DFT results

Crystal; System; Theory; Remark; Result
otherwise hydrogen-terminated Si(110) surface; band of the Si-H stretch of SiH bonded to three Si (2 modes per cell) at the reacting site after the step Si2H6(g) → SiH3* + SiH3* (at two bonded surface atoms (bare Ge and bare Ge)), cell area 1.3 nm²; DFT (PBEsol); "not checked against measurements; the product may have lower forms; rough, from few k-points"; sum of the two in-plane components of the infrared intensity per cell 230 km/mol
(101)-oriented alpha-cristobalite SiO₂ with 4.9 Q3 Si-OH surface sites per nm²; band of the O-H stretch of hydrogen-bonded OH bonded to Si (one mode per cell) at the reacting site after the step O-MoCl4* + H2O → O-MoCl3(OH)* + HCl (earlier: MoCl5 binds at O-H and loses Cl as HCl), cell area 1.6 nm²; r2SCAN+rVV10; "not checked against measurements; the product may have lower forms"; per-cell infrared absorption intensity for light polarized normal to the surface 130 km/mol